Calculations on the silicon(110)/trivanadium silicide interface, with interfacial B with r2SCAN with HSE06 band edges (remark: this method failed its lab check) yield an electron barrier of 0.41 eV and a hole barrier of 0.71 eV.
Calculations on a-HfO2 with a crystalline MoTaC2 metal gate, with 4.5 interfacial O atoms per nm² with r²SCAN (remark: a learned potential made the glass) yield a work function of the parted electrode of 5.340 eV.
With r2SCAN+rVV10, we obtain for orthorhombic scandium(III) selenide (001) on top of cubic TaRuSb(110) a work of separation of 1.11 J/m², a shortest distance across of 2.58 Å and an interface dipole of 0.17 eV.
With r²SCAN, we obtain for the zinc oxide (0001)/aluminum interface an interface energy of -5.44 J/m².
Calculations on the InGaP2(001)/vanadium disilicide interface with r2SCAN with HSE06 band edges (remark: this method failed a lab check: a barrier's change between two contacts on one III–V crystal; this method failed a lab check: a barrier's change between two nitrides or other such compounds on Si or Ge) yield an electron barrier of 0.64 eV and a hole barrier of 1.09 eV.
With r2SCAN+rVV10 with HSE06 band edges, we obtain for the cobalt(10-10)/monolayer WSi2N4 contact (remark: this method failed a lab check: a barrier's change between two contacts, against spectra) an electron barrier of 0.548 eV and a hole barrier of 2.146 eV.
Calculations on tetragonal magnesium fluoride (110) on top of cubic tantalum carbide (100) with r2SCAN+rVV10 (remark: an idealized interface; this method failed its lab check) yield an inverse interface capacitance with relaxed ions of -2.7 m²/F and an added equivalent oxide thickness with relaxed ions of -0.9 Å.
Calculations on rhombohedral cadmium cyanamide (01-12) deposited on rhombohedral boron suboxide (01-12) with r2SCAN+rVV10 with HSE06 band edges yield a valence offset (film less substrate) of -1.68 eV and a conduction offset (film less substrate) of -0.89 eV.